* hexagonal cobalt monoboride (No. 187): r²SCAN density 7.076 g/cm³, mean distance to the nearest neighbour 2.021 Å, lattice constant a 2.748 Å, lattice constant c 2.503 Å, mean distance from the Co site to its 6 nearest neighbours 2.021 Å; vs experiment: CoB (Pnma): density 7.25 g/cm³ (single crystal, 291 K, specific gravity)
* cubic ScPd4Au (No. 216): r²SCAN density 11.14 g/cm³, mean distance to the nearest neighbour 2.748 Å, lattice constant a 7.356 Å, mean distance from the Pd site to its 6 nearest neighbours 2.601 Å
* rhombohedral trinickel disulfide (No. 155): r²SCAN density 6.075 g/cm³, mean distance to the nearest neighbour 2.237 Å, lattice constant a 5.676 Å, lattice constant c 7.058 Å, mean distance from the Ni site to its 8 nearest neighbours 2.369 Å; vs experiment: density 5.82 g/cm³ (heazlewoodite, directly measured, natural mineral), a = 5.746, c = 7.134 Å (heazelwoodite, rhombohedral)
* cubic AgCo4Sn (No. 216): GGA-PBEsol density 9.771 g/cm³, mean distance to the nearest neighbour 2.541 Å, lattice constant a 6.799 Å, mean distance from the Co site to its 6 nearest neighbours 2.404 Å
* cubic Sr6ZrSe8 (No. 225): r²SCAN density 4.362 g/cm³, mean distance to the nearest neighbour 2.936 Å, lattice constant a 12.39 Å, mean distance from the Sr site to its 6 nearest neighbours 3.110 Å
* SnGe2Si2C (P1): r²SCAN density 4.800 g/cm³, mean distance to the nearest neighbour 2.121 Å, lattice constant a 6.523 Å, lattice constant b 6.529 Å, lattice constant c 6.571 Å, mean distance from Ge to its 2 nearest neighbours 2.311 Å
* orthorhombic Ca3Pd2 (No. 71): GGA-PBEsol density 4.495 g/cm³, mean distance to the nearest neighbour 2.883 Å, lattice constant a 4.390 Å, lattice constant b 6.295 Å, lattice constant c 8.905 Å, mean distance from the Pd site to its 9 nearest neighbours 3.035 Å
* tetragonal Zr2Ta2Pt (No. 139): r²SCAN density 12.91 g/cm³, mean distance to the nearest neighbour 2.865 Å, lattice constant a 3.384 Å, lattice constant c 16.61 Å, mean distance from the Pt site to its 8 nearest neighbours 2.896 Å
* cubic MgInGa4S8 (No. 216): r²SCAN density 3.990 g/cm³, mean distance to the nearest neighbour 2.453 Å, lattice constant a 10.39 Å, mean distance from the S site to its 4 nearest neighbours 2.480 Å
* Sr2AlTaO6 (C2/m): GGA-PBEsol density 6.766 g/cm³, mean distance to the nearest neighbour 2.070 Å, lattice constant a 9.524 Å, lattice constant b 5.499 Å, lattice constant c 5.502 Å, β of the conventional cell 125.3 °
* hexagonal AuSn (No. 187): r²SCAN density 10.82 g/cm³, mean distance to the nearest neighbour 2.901 Å, lattice constant a 4.243 Å, lattice constant c 3.106 Å, mean distance from the Sn site to its 8 nearest neighbours 2.952 Å; vs experiment: AuSn (P63/mmc): density 11.833 g/cm³ (287.8 K, specific gravity of alloy at this composition)
* rhombohedral AuGeAs (No. 160): r²SCAN density 7.876 g/cm³, mean distance to the nearest neighbour 2.416 Å, lattice constant a 3.744 Å, lattice constant c 17.95 Å, mean distance from the Ge site to its 4 nearest neighbours 2.431 Å